Calculated properties

| Compound | Space group | Functional | Result |
|---|---|---|---|
| CsAgGa2Cl8 | P-3 | r2SCAN+rVV10 | conduction-band density-of-states effective mass 0.48 m_0; NC (300 K) 8.3e+18 per cm³; splitting between the lowest and second-lowest conduction bands 0.95 eV; hole eff. mass 8.9 m_0; mh* (DOS) 13 m_0; valence band effective density of states Nv at room temperature 1.1e+21 per cm³ |
| monoclinic U2FeSe5 | C2/c, No. 15 | r2SCAN meta-GGA | conduction-band density-of-states effective mass 14 m_0; NC (300 K) 1.2e+21 per cm³; spacing of the two lowest conduction bands in the spin channel of the CBM 0.01 eV; hole eff. mass 0.51 m_0; mh* (DOS) 0.62 m_0; valence band effective density of states Nv at room temperature 1.2e+19 per cm³ |